Calculated properties

Within PET-MAD-S 1.6 (machine-learned potential), Pb2CdSSe2 [Imm2] (remark: without LO-TO splitting) is found to have a highest optical phonon frequency at Γ of 188 cm-1. Within WC, Mg2SnGeAs4 [I-4] (remark: without LO-TO splitting) is found to have a highest optical phonon frequency at Γ of 298 cm-1.